Zr5Ge3 in Fmmm, Ga substituting for Ge (9-fold site), 1 in 12 / MACE-MPA-0 (machine-learned potential) / substitution energy 0.7 eV
2H-tungsten ditelluride in P6$_3$/mmc, substitutional Cl impurity at the Te site, 1 in 16 / PBEsol (remark: doubtful: it includes the strain energy of another functional's geometry) / substitution energy -0.1 eV
sulphotsumoite (Bi$_3$STe$_2$), substitutional Al impurity at the Bi site (next to 3 S), 1 in 18 / r2SCAN (remark: doubtful: it includes the strain energy of another functional's geometry) / substitution energy -1.0 eV
Cu2CdGeTe4 in I-42m, Hg substituting for Cu, 1 in 8 / PBEsol / substitution energy 0.3 eV
BiAlO3 in P4mm, Ti substituting for Al, 1 in 8 / r2SCAN+D3(BJ)-ATM / substitution energy 0.7 eV
AgInSe2 in R-3m, Sn substituting for In, 1 in 7 / r2SCAN / substitution energy 0.4 eV
alpha-PbO2 in Pbcn, Ga substituting for Pb, 1 in 8 / LDA (remark: doubtful: it includes the strain energy of another functional's geometry) / substitution energy -0.5 eV
Al$_3$Pt$_2$ in P$\bar{3}$m1, substitutional Ta impurity at the Pt site, 1 in 18 / vdW-DF2 (remark: doubtful: it includes the strain energy of another functional's geometry) / substitution energy 4.0 eV
beta-diniobium carbide, substitutional N impurity at the C site (site 2 of 2), 1 in 9 / HSE06 / substitution energy -1.4 eV
ordered Rb$_{0.5}$Na$_{0.5}$PbAs in P3m1, substitutional Bi impurity at the Pb site (site 2 of 2), 1 in 8 / PET-OMAD-S (machine-learned potential) / substitution energy 0.3 eV
PdPt$_4$Rh$_3$ in C2/m, substitutional Ag impurity at the Rh site (next to 8 Pt and 4 Rh), 1 in 12 / HSE06 / substitution energy 0.3 eV
CuRb$_2$Se$_4$Ta in P$\bar{1}$, substitutional Cd impurity at the Cu site, 1 in 4 / MACE-MPA-0 (machine-learned potential) / substitution energy 0.3 eV
AsS$_6$Sb$_3$ in P2$_1$/m, substitutional P impurity at the S site (site 3 of 6), 1 in 24 / LDA (remark: doubtful: it includes the strain energy of another functional's geometry) / substitution energy 1.5 eV
MgPd$_2$Pt$_5$ in C2/m, substitutional Ni impurity at the Pd site, 1 in 8 / AM05 (remark: doubtful: it includes the strain energy of another functional's geometry) / substitution energy 0.2 eV
Ag2BiSbSe4 in Imma, As substituting for Se (next to 3 Ag, 1 Bi and 2 Sb), 1 in 16 / rev-vdW-DF2 (remark: doubtful: it includes the strain energy of another functional's geometry) / substitution energy 0.8 eV
NaYP2O7 in P21, Si substituting for P (site 1 of 2), 1 in 8 / MACE-MPA-0 (machine-learned potential) / substitution energy 0.4 eV